{"formula": "bare (-111) surface of monoclinic HfO2", "case": "surface Hf atom (bonded to 6 O, and to 2 F of the adsorbate; 0.8 Å below the adsorbate-free surface's top heavy atom) beside the adsorbed product of the step WF5* → WF4* + F* (earlier: WF6 dissociates at its bond to F), coverage 0.76 × 10¹⁴ cm⁻²", "xc": "r2SCAN ΔSCF on r2SCAN+rVV10 geometries", "remark": "its lab check passed, but had no case like this; the product may have lower forms; less sure for a transition metal in a compound", "ΔBE(Hf 4f7/2) vs. the substrate peak [eV]": 0.48, "Hf 4f7/2 core-level shift excluding final-state screening, relative to the same line of the substrate [eV]": 0.34, "Hf 4f7/2 XPS shift due to final-state effects, measured from the substrate's own peak [eV]": 0.14}
{"formula": "molybdenum phosphide MoP", "sg": "P-6m2, hexagonal", "case": "vacancy-assisted hafnium migration, occupying the Mo lattice site, associated with a missing Mo atom", "xc": "RPBE on r2SCAN geometries", "remark": "not checked against measurements; a structure wasn't relaxed in its final electronic state; a saddle isn't fully relaxed; activation energies built on it missed their lab check", "migration barrier within the (001) plane [eV]": 3.85, "upper bound on the barrier to 3D long-range migration, E_m [eV]": 5.10, "highest saddle-point energy for solute jumps, relative to the most stable solute–vacancy pair [eV]": 2.96}